{"compound": "NiSn2", "space_group": "Pnma", "method": "PBEsol", "bulk modulus [GPa]": 78}
{"compound": "PtPdAgGa", "space_group": "No. 99", "method": "HISS", "bulk modulus [GPa]": 152}
{"compound": "Y8Ge5Sn", "space_group": "I-4", "method": "PET-OMat-S (machine-learned potential)", "bulk modulus [GPa]": 63}
{"compound": "Ta2Cr2MoFe", "space_group": "No. 12", "method": "SevenNet-0 (machine-learned potential)", "bulk modulus [GPa]": 211}
{"compound": "L12 YbPd3", "method": "r2SCAN", "bulk modulus [GPa]": 128}
{"compound": "RuCo5Ni", "space_group": "No. 160", "method": "PET-OMat-S (machine-learned potential)", "bulk modulus [GPa]": 186}
{"compound": "W2S3Te", "space_group": "No. 10", "method": "rVV10", "bulk modulus [GPa]": 53}
{"compound": "Hf5SSe9", "space_group": "Cm", "method": "PET-MAD-S 1.6+D3(BJ) (machine-learned potential)", "bulk modulus [GPa]": 36}